Calculated properties

r2SCAN+rVV10 run on amorphous Al2O3 with 7.2 F per nm², top Al atom (originally bonded to 2 O and 2 F) carrying 1 HCOO (the surface has 1 F fewer), 1.11 nm² cell (remark: one patch of a glass that a learned potential made; the surface is metastable, as it has a lower form) finished: Bader charge q of the aluminum atom = 2.59 e, combined Bader charge of the ligands = -0.88 e, outward shift of the Al atom = 0.54 Å, bond length from the Al atom to its nearest bonded surface atom = 1.77 Å, CN of Al to the surface (remaining bonds, excluding ligands) = 2